DFT results

Compound	Symmetry	Case	Functional	Remark	Result
InSbSe₃	-	Ti-on-In substitution in a sheet, 1 in 4	HSE06 hybrid DFT	doubtful	ionization potential 5.71 eV
Ga₂OTi₆	Fm-3m	(111)-oriented surface, 4.6 Å film	DFT (PBEsol)	-	work function 4.47 eV